Calculated properties

Mg6RhPt2 (P-3m1, No. 164) | r2SCAN | avg. Bader charge (Mg) 1.52 e | avg. Bader charge (Rh) -1.85 e | avg. Bader charge (Pt) -3.64 e
Li2Fe2Mo3O12 (Pbcn, No. 60) | r2SCAN+U | lithium electric field gradient (V_zz) -0.135 ×10²¹ V/m² | asymmetry parameter η of the Li EFG tensor 0.98 | Li quadrupolar coupling constant C_Q (absolute value) 0.131 MHz | highest Li NQR frequency 0.075 MHz | iron electric field gradient (V_zz) 17.8 ×10²¹ V/m² | asymmetry parameter η of the Fe EFG tensor 0.11
Sc4MgPtCu2 (R-3m, No. 166) | r2SCAN | g(E_F) 0.67 per eV per atom
gallium niobate (C2/m, No. 12) | r2SCAN | electron effective mass along the b axis 0.75 m_e | electron effective mass in a direction tilted 33 degrees from the perpendicular to the ab plane 3.4 m_e